We ran PBE0 on the Lu-Ta pair (LuHf–TaHf) in monoclinic hafnia (#14) and found that its binding energy of the complex (isolated defects minus complex) for (Lu_Hf–Ta_Hf)^1+ formed from Lu_Hf^0 + Ta_Hf^1+ is 0.10 eV, its binding energy of the complex (isolated defects minus complex) for (Lu_Hf–Ta_Hf)^0 formed from Lu_Hf^1- + Ta_Hf^1+ is 0.30 eV, its binding energy of the complex (isolated defects minus complex) for (Lu_Hf–Ta_Hf)^1- formed from Lu_Hf^1- + Ta_Hf^0 is 0.07 eV and its binding energy of the complex (isolated defects minus complex) for (Lu_Hf–Ta_Hf)^2- formed from Lu_Hf^1- + Ta_Hf^1- is -0.15 eV.